Simulation summary

Compound	Space group	Case	Functional	Remark	Result
single Zn atom on freestanding 1T-PtSe$_2$ monolayer with one Se vacancy in the top Se layer	-	-	r2SCAN+rVV10	this method missed its lab check	binding strength at the deepest site, measured from the isolated atom (positive if bound) 1.98 eV; E$_{TS}$ (through-sheet penetration, free atom = 0) -0.39 eV; energy relative to bulk Zn at its deepest site -0.30 eV; E$_{TS}$ for penetration vs. bulk Zn 1.29 eV; energy of the lowest-energy site referenced to the adatom on the pristine sheet -1.70 eV; ΔE$_{TS}$ for passing through the sheet (ref. adatom on pristine sheet) -0.11 eV
cubic Cu	Fm$\bar{3}$m, No. 225	substitutional Al-P pair (both on Cu sites), 108-site supercell, 3.65 Å apart, on lattice sites 3.57 Å apart, sharing 4 host neighbours	PBEsol on rescaled r2SCAN geometries	the same calculation in r2SCAN missed its lab check on indium's pairs in Cu and Ag; may not be converged with the k-mesh	E$_{bind}$ (> 0 attractive, < 0 repulsive) -0.036 eV
isolated Ta atom on substrate-free 1T-PtSe$_2$ single layer with a cross-layer Se vacancy pair on nearest-neighbour top and bottom sites	-	-	HSE06+rVV10 on r2SCAN+rVV10 geometries	the same calculation in r2SCAN+rVV10 missed its lab check; may not be converged; a lower state that displaces an atom of the sheet isn't counted	binding strength at the deepest site, measured from the isolated atom (positive if bound) 8.26 eV
single Al atom on free-standing graphene with a six-atom vacancy (one ring removed) whose 6 edge atoms are each terminated by one F	-	-	HSE06+rVV10 on r2SCAN+rVV10 geometries	the same calculation in r2SCAN+rVV10 missed its lab check; a lower state that displaces an atom of the sheet isn't counted	binding strength at the deepest site, measured from the isolated atom (positive if bound) 1.00 eV; energy of the lowest-energy site referenced to the adatom on the pristine sheet 0.13 eV
one V adatom on free-standing monolayer 1H-MoS$_2$ with a 21.8° pentagon-heptagon tilt boundary containing S-S bonds	-	-	rev-vdW-DF2 on r2SCAN+rVV10 geometries	the same calculation in r2SCAN+rVV10 missed its lab check	binding strength at the deepest site, measured from the isolated atom (positive if bound) 7.31 eV; E$_{TS}$ (through-sheet penetration, free atom = 0) -5.05 eV; energy of the lowest-energy site referenced to the adatom on the pristine sheet -4.66 eV; ΔE$_{TS}$ for passing through the sheet (ref. adatom on pristine sheet) -2.40 eV
isolated Hf atom on substrate-free 1T-PtS$_2$ single layer with a cross-layer S vacancy pair on nearest-neighbour top and bottom sites	-	-	r2SCAN+rVV10	this method missed its lab check; the empty opening is metastable; a lower state that displaces an atom of the sheet isn't counted; a site away from the opening is lower	binding strength at the deepest site, measured from the isolated atom (positive if bound) 8.49 eV; energy relative to bulk Hf at its deepest site -1.80 eV; energy of the lowest-energy site referenced to the adatom on the pristine sheet -2.66 eV
isolated Sb atom on substrate-free 1T-HfSe$_2$ single layer with a cross-layer Se vacancy pair on nearest-neighbour top and bottom sites	-	-	r2SCAN+rVV10	this method missed its lab check; may not be converged; the empty opening is metastable	binding strength at the deepest site, measured from the isolated atom (positive if bound) 4.55 eV; E$_{TS}$ (through-sheet penetration, free atom = 0) -2.75 eV; energy relative to bulk Sb at its deepest site -1.76 eV; E$_{TS}$ for penetration vs. bulk Sb 0.04 eV; energy of the lowest-energy site referenced to the adatom on the pristine sheet -4.19 eV; ΔE$_{TS}$ for passing through the sheet (ref. adatom on pristine sheet) -2.39 eV
Ta single atom on defective free-standing 1H-MoSe$_2$ monolayer with a seven-atom vacancy (1 Mo + its 6 Se neighbours)	-	-	RPBE on r2SCAN+rVV10 geometries	the same calculation in r2SCAN+rVV10 missed its lab check; includes a lasting relaxation of the sheet; the empty opening is metastable	binding strength at the deepest site, measured from the isolated atom (positive if bound) 9.34 eV; E$_{TS}$ (through-sheet penetration, free atom = 0) -8.40 eV; energy of the lowest-energy site referenced to the adatom on the pristine sheet -7.63 eV; ΔE$_{TS}$ for passing through the sheet (ref. adatom on pristine sheet) -6.70 eV
one In atom on free-standing pristine monolayer GaSe	-	-	HSE06+rVV10 on r2SCAN+rVV10 geometries	the same calculation in r2SCAN+rVV10 missed its lab check	binding strength at the deepest site, measured from the isolated atom (positive if bound) 0.83 eV; E$_{TS}$ (through-sheet penetration, free atom = 0) 1.02 eV
isolated Cu atom on substrate-free 1T-TiS$_2$ single layer with a cross-layer S vacancy pair on nearest-neighbour top and bottom sites	-	-	RPBE on r2SCAN+rVV10 geometries	the same calculation in r2SCAN+rVV10 missed its lab check; includes a lasting relaxation of the sheet; the empty opening is metastable	binding strength at the deepest site, measured from the isolated atom (positive if bound) 2.58 eV; E$_{TS}$ (through-sheet penetration, free atom = 0) -1.55 eV; energy of the lowest-energy site referenced to the adatom on the pristine sheet -0.03 eV; ΔE$_{TS}$ for passing through the sheet (ref. adatom on pristine sheet) 1.00 eV
single Na atom on freestanding 1T-SnS$_2$ monolayer with one S vacancy in the top S layer	-	-	r2SCAN+rVV10	this method missed its lab check	binding strength at the deepest site, measured from the isolated atom (positive if bound) 2.77 eV; E$_{TS}$ (through-sheet penetration, free atom = 0) -0.70 eV; energy relative to bulk Na at its deepest site -1.64 eV; E$_{TS}$ for penetration vs. bulk Na 0.43 eV; energy of the lowest-energy site referenced to the adatom on the pristine sheet -0.40 eV; ΔE$_{TS}$ for passing through the sheet (ref. adatom on pristine sheet) 1.67 eV
Sb adatom on free-standing DV-graphene	-	-	rev-vdW-DF2 on r2SCAN+rVV10 geometries	the same calculation in r2SCAN+rVV10 missed its lab check	binding strength at the deepest site, measured from the isolated atom (positive if bound) 3.83 eV; E$_{TS}$ (through-sheet penetration, free atom = 0) -2.76 eV; energy of the lowest-energy site referenced to the adatom on the pristine sheet -3.65 eV; ΔE$_{TS}$ for passing through the sheet (ref. adatom on pristine sheet) -2.58 eV
cubic Al	Fm$\bar{3}$m, No. 225	Ti on one Al site paired with F displaced from the center of a second, vacant Al site, 108-site supercell, 4.97 Å apart, on lattice sites 3.99 Å apart, sharing no host neighbours, F beside 3 Al	DFT (r2SCAN)	this method missed its lab check on indium's pairs in Cu and Ag; may include binding to the vacancy beside F; the interaction reaches far, so further shells and periodic images may matter; may not be converged with the k-mesh	E$_{bind}$ (> 0 attractive, < 0 repulsive) 0.094 eV
Ru	P63/mmc	Ti-Ti pair (Ti on Ru's site), 96-site supercell, 5.06 Å apart, on lattice sites 5.06 Å apart, sharing 1 host neighbour	RPBE on rescaled r2SCAN geometries	the same calculation in r2SCAN missed its lab check on indium's pairs in Cu and Ag	E$_{bind}$ (> 0 attractive, < 0 repulsive) -0.008 eV
cubic Co	Fm$\bar{3}$m, No. 225	Mn–Mn solute pair (both atoms on Co lattice sites), 108-site supercell	RPBE on rescaled r2SCAN geometries	the same calculation in r2SCAN missed its lab check on indium's pairs in Cu and Ag	binding energy (most stable structure identified, positive for attraction and negative for repulsion) -0.011 eV
one Sn atom on suspended graphene containing a single C vacancy	-	-	r2SCAN+rVV10	this method missed its lab check	binding strength at the deepest site, measured from the isolated atom (positive if bound) 4.62 eV; E$_{TS}$ (through-sheet penetration, free atom = 0) -0.14 eV; energy relative to bulk Sn at its deepest site -1.23 eV; E$_{TS}$ for penetration vs. bulk Sn 3.25 eV; energy of the lowest-energy site referenced to the adatom on the pristine sheet -4.16 eV; ΔE$_{TS}$ for passing through the sheet (ref. adatom on pristine sheet) 0.32 eV
one Ir atom on free-standing graphene with a divacancy whose 4 rim atoms are each terminated by one H	-	-	r2SCAN+rVV10	this method missed its lab check; a lower state that displaces an atom of the sheet isn't counted	binding strength at the deepest site, measured from the isolated atom (positive if bound) 3.97 eV; energy relative to bulk Ir at its deepest site 3.61 eV; energy of the lowest-energy site referenced to the adatom on the pristine sheet -2.78 eV
one Ru adatom on freestanding perfect 1H-MoS$_2$ monolayer with the in-plane lattice expanded by 2% biaxially	-	-	HSE06+rVV10 on r2SCAN+rVV10 geometries	the same calculation in r2SCAN+rVV10 missed its lab check	binding strength at the deepest site, measured from the isolated atom (positive if bound) 2.62 eV; E$_{TS}$ (through-sheet penetration, free atom = 0) -0.80 eV
isolated Mn atom on substrate-free 1T-PtS$_2$ single layer with a cross-layer S vacancy pair on nearest-neighbour top and bottom sites	-	-	RPBE on r2SCAN+rVV10 geometries	the same calculation in r2SCAN+rVV10 missed its lab check; the empty opening is metastable; a lower state that displaces an atom of the sheet isn't counted	binding strength at the deepest site, measured from the isolated atom (positive if bound) 3.16 eV; energy of the lowest-energy site referenced to the adatom on the pristine sheet -0.89 eV
single Cu atom on free-standing monolayer 1H-MoS$_2$ with a single Mo vacancy	-	-	r2SCAN+rVV10	this method missed its lab check	binding strength at the deepest site, measured from the isolated atom (positive if bound) 5.66 eV; energy relative to bulk Cu at its deepest site -1.52 eV; energy of the lowest-energy site referenced to the adatom on the pristine sheet -3.88 eV
single Mn atom on freestanding monolayer h-BN with one B vacancy	-	-	r2SCAN+rVV10	this method missed its lab check	binding strength at the deepest site, measured from the isolated atom (positive if bound) 8.11 eV; E$_{TS}$ (through-sheet penetration, free atom = 0) -7.45 eV; energy relative to bulk Mn at its deepest site -4.65 eV; E$_{TS}$ for penetration vs. bulk Mn -3.99 eV; energy of the lowest-energy site referenced to the adatom on the pristine sheet -7.94 eV; ΔE$_{TS}$ for passing through the sheet (ref. adatom on pristine sheet) -7.28 eV
one Al adatom on free-standing monolayer 1H-MoS$_2$ with a 21.8° pentagon-heptagon tilt boundary containing S-S bonds	-	-	HSE06+rVV10 on r2SCAN+rVV10 geometries	the same calculation in r2SCAN+rVV10 missed its lab check	binding strength at the deepest site, measured from the isolated atom (positive if bound) 4.44 eV; energy of the lowest-energy site referenced to the adatom on the pristine sheet -2.76 eV
isolated Pt atom on suspended single-layer h-BN containing a V_B, strained 4% biaxially in tension	-	-	RPBE on r2SCAN+rVV10 geometries	the same calculation in r2SCAN+rVV10 missed its lab check	binding strength at the deepest site, measured from the isolated atom (positive if bound) 6.36 eV; E$_{TS}$ (through-sheet penetration, free atom = 0) -5.45 eV; energy of the lowest-energy site referenced to the adatom on the pristine sheet -5.06 eV; ΔE$_{TS}$ for passing through the sheet (ref. adatom on pristine sheet) -4.15 eV
single Zn atom on free-standing monolayer 1H-TaS$_2$ with a single Ta vacancy	-	-	RPBE on rev-vdW-DF2 geometries	the same calculation in r2SCAN+rVV10 missed its lab check	binding strength at the deepest site, measured from the isolated atom (positive if bound) 2.81 eV; E$_{TS}$ (through-sheet penetration, free atom = 0) -1.79 eV; energy of the lowest-energy site referenced to the adatom on the pristine sheet -2.55 eV; ΔE$_{TS}$ for passing through the sheet (ref. adatom on pristine sheet) -1.53 eV
single Ta atom on free-standing monolayer 1H-WS$_2$ with a single W vacancy	-	-	HSE06+rVV10 on r2SCAN+rVV10 geometries	the same calculation in r2SCAN+rVV10 missed its lab check	binding strength at the deepest site, measured from the isolated atom (positive if bound) 16.43 eV; energy of the lowest-energy site referenced to the adatom on the pristine sheet -14.26 eV
Ti (single atom) / free-standing pristine 1L 1H-WSe$_2$	-	-	rev-vdW-DF2 on r2SCAN+rVV10 geometries	the same calculation in r2SCAN+rVV10 missed its lab check; a lower state that displaces an atom of the sheet isn't counted	binding strength at the deepest site, measured from the isolated atom (positive if bound) 2.08 eV
Mn (single atom) / free-standing pristine 1L GaS	-	-	HSE06+rVV10 on r2SCAN+rVV10 geometries	the same calculation in r2SCAN+rVV10 missed its lab check	binding strength at the deepest site, measured from the isolated atom (positive if bound) 0.22 eV; E$_{TS}$ (through-sheet penetration, free atom = 0) 1.11 eV
one Hf atom on a free-standing 1H-MoS$_2$ monolayer with a top-bottom S vacancy pair at the closest possible separation	-	-	RPBE on r2SCAN+rVV10 geometries	the same calculation in r2SCAN+rVV10 missed its lab check	binding strength at the deepest site, measured from the isolated atom (positive if bound) 5.28 eV; E$_{TS}$ (through-sheet penetration, free atom = 0) -1.11 eV; energy of the lowest-energy site referenced to the adatom on the pristine sheet -3.35 eV; ΔE$_{TS}$ for passing through the sheet (ref. adatom on pristine sheet) 0.82 eV
one In atom on free-standing monolayer 1H-MoS2 with Re in place of one Mo	-	-	RPBE on r2SCAN+rVV10 geometries	the same calculation in r2SCAN+rVV10 missed its lab check	binding strength at the deepest site, measured from the isolated atom (positive if bound) 1.06 eV; E$_{TS}$ (through-sheet penetration, free atom = 0) 5.20 eV; energy of the lowest-energy site referenced to the adatom on the pristine sheet -0.39 eV; ΔE$_{TS}$ for passing through the sheet (ref. adatom on pristine sheet) 5.87 eV
single Ti adatom on a defect-free, free-standing h-BN monolayer	-	-	RPBE on r2SCAN+rVV10 geometries	the same calculation in r2SCAN+rVV10 missed its lab check	binding strength at the deepest site, measured from the isolated atom (positive if bound) 0.37 eV; E$_{TS}$ (through-sheet penetration, free atom = 0) 3.83 eV
one Pb atom on free-standing pristine monolayer 1H-MoTe2	-	-	HSE06+rVV10 on r2SCAN+rVV10 geometries	the same calculation in r2SCAN+rVV10 missed its lab check	binding strength at the deepest site, measured from the isolated atom (positive if bound) 1.19 eV; E$_{TS}$ (through-sheet penetration, free atom = 0) 1.63 eV
single V adatom on free-standing graphene with a divacancy whose reconstruction gives three five-membered and three seven-membered rings	-	-	HSE06+rVV10 on r2SCAN+rVV10 geometries	the same calculation in r2SCAN+rVV10 missed its lab check	binding strength at the deepest site, measured from the isolated atom (positive if bound) 2.89 eV; E$_{TS}$ (through-sheet penetration, free atom = 0) 0.47 eV; energy of the lowest-energy site referenced to the adatom on the pristine sheet -2.13 eV; ΔE$_{TS}$ for passing through the sheet (ref. adatom on pristine sheet) 1.23 eV